Computed values

HfLi₂Na₂O₄(001) surface in C2/m, 12.2 Å thick by r²SCAN -> mean nearest-neighbour distance 2.029 Å, vertical distance between the film's topmost and bottommost nuclei 10.67 Å, shortest interatomic distance 1.856 Å
PdNa₂Se₂(100) surface in Cmc2₁, 7.4 Å thick by GGA-PBEsol -> mean nearest-neighbour distance 2.579 Å, vertical distance between the film's topmost and bottommost nuclei 6.080 Å, shortest interatomic distance 2.319 Å
Pb5S2SeTe2 in C2/m, (010) surface, 4.4 Å film by HSE -> mean nearest-neighbour distance 2.811 Å, vertical distance between the film's topmost and bottommost nuclei 2.587 Å, shortest interatomic distance 2.701 Å
Hg₄CdSe₂Te₃(100) surface in I-4m2, 4.5 Å thick by r²SCAN -> mean nearest-neighbour distance 2.673 Å, vertical distance between the film's topmost and bottommost nuclei 3.148 Å, shortest interatomic distance 2.589 Å
Zn₆Au₃Ca₂(10-10) surface in P-62m, 6.6 Å thick by r²SCAN -> mean nearest-neighbour distance 2.650 Å, vertical distance between the film's topmost and bottommost nuclei 5.084 Å, shortest interatomic distance 2.526 Å
SnNiRhLaAs(100) surface in P4/nmm, 8.6 Å thick by r²SCAN -> mean nearest-neighbour distance 2.541 Å, vertical distance between the film's topmost and bottommost nuclei 7.148 Å, shortest interatomic distance 2.310 Å
Ru2Co2NiAl5 in R-3m, (11-20) surface, 6.1 Å film by GGA-PBEsol -> mean nearest-neighbour distance 2.456 Å, vertical distance between the film's topmost and bottommost nuclei 4.255 Å, shortest interatomic distance 2.402 Å
CrP₂, (100) slab, thickness of about 7 Å, with substitution of the outermost Cr by Mo by GGA-PBEsol -> mean nearest-neighbour distance 2.342 Å, thickness d from the bottommost to the topmost atom 5.567 Å, first-neighbor distance from a substitutional site to the film's host atoms 2.382 Å
Sr2Ti2As2OF2 in I4/mmm, (100) surface, 4.0 Å film by r²SCAN -> mean nearest-neighbour distance 2.309 Å, vertical distance between the film's topmost and bottommost nuclei 4.386 Å, shortest interatomic distance 2.039 Å
VTi₃O₈(001) surface in Immm, 9.7 Å thick by r²SCAN -> mean nearest-neighbour distance 1.865 Å, vertical distance between the film's topmost and bottommost nuclei 8.941 Å, shortest interatomic distance 1.697 Å
ordered Ba₀.₂Sr₀.₈O(010) surface in C2/m, 7.3 Å thick by HSE -> mean nearest-neighbour distance 2.375 Å, vertical distance between the film's topmost and bottommost nuclei 5.736 Å, shortest interatomic distance 2.340 Å
Mg8SiSn3, (111) film, about 12 Å thick, with Cd for the outermost Mg by GGA-PBEsol -> mean nearest-neighbour distance 2.759 Å, thickness d from the bottommost to the topmost atom 8.851 Å, first-neighbor distance from a substitutional site to the film's host atoms 2.638 Å